compound	symmetry	system	functional	remark	a<sub>iso</sub> for calcium-43 [MHz]	anisotropic ⁴³Ca hyperfine constant b (A∥ = a + 2b) [MHz]
corundum (Al<sub>2</sub>O<sub>3</sub>)	-	Ca<sub>Al</sub>-F<sub>O</sub> complex, charge -1, spin 1/2, about C1 symmetry, nucleus: Ca with 5 O at 2.08 to 2.36 Å and 1 F at 2.09 Å, part of the defect, 3.23 Å from the atom with the most spin	PBEsol on HSE06 geometries	this charge is never the stable one; the isotropic part lacks core polarization	-44.6	-3.53
beta-Ga2O3	C2/m	Al on Ga's site next to Ca on Ga's site, charge 0, spin 1/2, on the Ga site with 6 O at a mean 2.00 Å and the Ga site with 6 O at a mean 2.00 Å, about C1 symmetry, nucleus: Ca with 6 O at 2.14 to 2.32 Å, part of the defect, 2.32 Å from the atom with the most spin	DD-PBE0 on HSE06 geometries	the isotropic part lacks core polarization	2.75	-0.17
m-ZrO<sub>2</sub>	-	Ca<sub>Zr</sub>-V<sub>O</sub> complex, charge -1, spin 1/2, on the O site with 3 Zr at a mean 2.09 Å, about C1 symmetry, nucleus: Ca with 6 O at 2.19 to 2.36 Å, part of the defect, 4.06 Å from the atom with the most spin	r2SCAN on HSE06 geometries	the isotropic part lacks core polarization	-16.0	-1.96
wurtzite AlN	P63mc	Ca on Al's site next to Zn on Al's site, charge +1, spin 3/2, about Cs symmetry, nucleus: Ca with 5 N at 2.19 to 2.74 Å, part of the defect, 2.22 Å from the atom with the most spin	PBEsol on HSE06 geometries	a state with opposed spins is lower; the ground state is unsure; the isotropic part lacks core polarization	3.94	2.49